Computed values

r²SCAN run on tetragonal cesium silver fluoride (CsAgF3) (I4/mcm, no. 140), (101)-oriented surface, terminated by a half-occupied layer of CsF over F finished: out-of-plane displacement of outer fluorine atoms (positive away from the slab centre) = -0.16 angstrom, out-of-plane displacement of outer cesium atoms (positive away from the slab centre) = 0.02 angstrom
r2SCAN+rVV10 run on trigonal calcium tin selenide (Ca2SnSe3) (P-3m1, no. 164), (10-11)-oriented surface, terminated by a half-occupied layer of Sn over Se finished: out-of-plane displacement of outer tin atoms (positive away from the slab centre) = -0.14 angstrom
r2SCAN+rVV10 run on monoclinic Cl2Ge3La3(010) slab (C2/m, no. 12), terminated by Cl2Ge3La3 over Cl2Ge3La3 finished: out-of-plane displacement of outer lanthanum atoms (positive away from the slab centre) = -0.16 angstrom
r²SCAN run on cubic magnesium ruthenium hydride (Mg2RuH6) (Fm-3m, no. 225), (110)-oriented surface, terminated by a half-occupied layer of H over Mg2RuH2 finished: out-of-plane displacement of outer hydrogen atoms (positive away from the slab centre) = -0.04 angstrom
r²SCAN run on orthorhombic BiClMnS2(101) slab (Pnma, no. 62), terminated by Cl over S finished: out-of-plane displacement of outer chlorine atoms (positive away from the slab centre) = -0.07 angstrom
r²SCAN run on rhombohedral B3Ba3O9Y(31-42) slab (R-3, no. 148), terminated by Ba (out of Ba3B3O4) over O, a half-occupied layer of O, a half-occupied layer of O, Ba2B3O4 (out of Ba3B3O4) and O finished: out-of-plane displacement of outer barium atoms (positive away from the slab centre) = -0.22 angstrom
r2SCAN+rVV10 run on rhombohedral thallium praseodymium telluride (TlPrTe2) (R-3m, no. 166), (10-110)-oriented surface, terminated by Te over TlPr finished: out-of-plane displacement of outer tellurium atoms (positive away from the slab centre) = -0.05 angstrom
r²SCAN run on monoclinic ClGdMoO4(110) slab (C2/m, no. 12), terminated by Cl over O finished: out-of-plane displacement of outer chlorine atoms (positive away from the slab centre) = 0.55 angstrom
r2SCAN+rVV10 run on monoclinic potassium hydrogen oxalate(11-2) slab (P2_1/c, no. 14), terminated by O over K finished: out-of-plane displacement of outer oxygen atoms (positive away from the slab centre) = -0.83 angstrom
r2SCAN+rVV10 run on orthorhombic ordered Hg0.75Cd0.25Te(010) slab (Pmn2_1, no. 31), terminated by Hg2Te2 over HgCdTe2 finished: out-of-plane displacement of outer mercury atoms (positive away from the slab centre) = -0.71 angstrom, out-of-plane displacement of outer tellurium atoms (positive away from the slab centre) = 0.27 angstrom
r2SCAN+rVV10 run on vacancy-ordered double perovskite rubidium hexabromopalladate(111) slab, terminated by RbBr3 over Pd finished: out-of-plane displacement of outer bromine atoms (positive away from the slab centre) = 0.01 angstrom, out-of-plane displacement of outer rubidium atoms (positive away from the slab centre) = -0.18 angstrom
r²SCAN run on orthorhombic dimolybdenum carbide(010) slab, terminated by Mo2C over Mo2C finished: out-of-plane displacement of outer carbon atoms (positive away from the slab centre) = 0.05 angstrom, out-of-plane displacement of outer molybdenum atoms (positive away from the slab centre) = -0.13 angstrom